Simulation summary

NbNiCu2 (P4mm, no. 99) / MACE-MPA-0 (machine-learned potential) (remark: doubtful: it relaxed to a cell whose proportions differ from the given one's by over 8%) / shear modulus (Hill average): 49.47 GPa / Young's modulus (Hill average): 133.7 GPa / elastic constant C11: 198.2 GPa / elastic constant C12: 109.9 GPa / elastic constant C13: 136.8 GPa / elastic constant C33: 187.6 GPa
NaAgO2 (C2/c, no. 15) / PBEsol / volume: 15.1 Å³ per atom